CaSrO4 (space group I422), +1.5% uniaxial strain along [001]
functional: DFT-PBEsol
mean transverse normal strain: -0.199 %

Fe<sub>5</sub>Co<sub>2</sub>Pt<sub>2</sub>Ni (space group P4/mmm, no. 123), +2% strain applied along the [110] axis
functional: DFT-PBEsol
mean transverse normal strain: -0.647 %

SnPtS<sub>2</sub>Se<sub>2</sub> (space group P3m1, no. 156), +2.4% strain applied along the [1-100] axis
functional: r2SCAN+D3(BJ)
mean transverse normal strain: -0.800 %

ordered Ge<sub>1.5</sub>Si<sub>1.5</sub>N<sub>4</sub> (space group P-6, no. 174), -1% strain applied along the [0001] axis
functional: DFT-PBE
mean transverse normal strain: 0.196 %

YMo<sub>4</sub>N<sub>5</sub> (space group P4/mmm, no. 123), +1.5% strain applied along the [001] axis
functional: DFT-PBEsol
mean transverse normal strain: -0.570 %

Fe<sub>2</sub>Co<sub>3</sub>Ni<sub>3</sub> (space group P4mm, no. 99), -2.25% strain applied along the [110] axis
functional: DFT-PBEsol
mean transverse normal strain: 0.643 %

Cu<sub>3</sub>Zn<sub>2</sub>Al<sub>5</sub> (space group Cm, no. 8), +2.4% strain applied along the [001] axis
functional: DFT-PBEsol
mean transverse normal strain: -0.801 %

ScVBr<sub>6</sub> (space group P-31m, no. 162), +1% strain applied along the [1-100] axis
functional: rVV10
mean transverse normal strain: -0.169 %

hcp Re, +1.6% strain applied along the [1-100] axis
functional: DFT-PBE
mean transverse normal strain: -0.449 %

Sc4InN5 (space group I4/mmm), +1% uniaxial strain along [110]
functional: DFT-PBEsol
mean transverse normal strain: -0.231 %

PtSSe (space group P3m1, no. 156), +2% strain applied along the [1-100] axis
functional: PBE+D3(BJ)
mean transverse normal strain: -0.761 %

Ni2In-type Mn2Sn (space group P63/mmc), +0.5% uniaxial strain along [1-100]
functional: DFT-PBE
mean transverse normal strain: -0.155 %

ordered Sc<sub>0.6</sub>In<sub>0.4</sub>N (space group R-3m, no. 166), -2% strain applied along the [0001] axis
functional: DFT-PBEsol
mean transverse normal strain: 0.429 %

MgZn<sub>5</sub>O<sub>6</sub> (space group P3m1, no. 156), +1.5% strain applied along the [1-100] axis
functional: DFT-PBEsol
mean transverse normal strain: -0.554 %

3R-MoS2 (space group R3m), +1.2% uniaxial strain along [11-20]
functional: PBE+D3(BJ)
mean transverse normal strain: -0.270 %

Mg2Cd4Se3Te3 (space group P3m1), -1.6% uniaxial strain along [11-20]
functional: DFT-PBEsol
mean transverse normal strain: 0.551 %

HfZrCN (space group P3m1), +1.2% uniaxial strain along [1-100]
functional: DFT-r2SCAN
mean transverse normal strain: -0.242 %

HfCrFe<sub>2</sub> (space group P4/mmm, no. 123), -2.4% strain applied along the [001] axis
functional: DFT-PBEsol
mean transverse normal strain: 0.823 %

Hf<sub>2</sub>ZrS<sub>6</sub> (space group P-3m1, no. 164), -0.75% strain applied along the [1-100] axis
functional: PBE+D3(BJ)
mean transverse normal strain: 0.128 %

Bi<sub>2</sub>RuFeO<sub>6</sub> (space group R3, no. 146), +1.6% strain applied along the [0001] axis
functional: DFT-r2SCAN
mean transverse normal strain: -0.378 %

HfNbP<sub>2</sub> (space group P-6m2, no. 187), -0.75% strain applied along the [1-100] axis
functional: DFT-PBEsol
mean transverse normal strain: 0.227 %

ordered WS<sub>0.25</sub>Se<sub>1.75</sub> (space group P3m1, no. 156), +2.4% strain applied along the [1-100] axis
functional: PBE+D3(BJ)
mean transverse normal strain: -0.386 %

CuPt-ordered Ga<sub>0.5</sub>Al<sub>0.5</sub>As (space group R3m, no. 160), -1.5% strain applied along the [1-100] axis
functional: DFT-PBE
mean transverse normal strain: 0.361 %

Sn<sub>5</sub>Ge<sub>3</sub>Si<sub>4</sub> (space group P3m1, no. 156), -4.5% strain applied along the [1-100] axis
functional: DFT-PBEsol
mean transverse normal strain: 1.204 %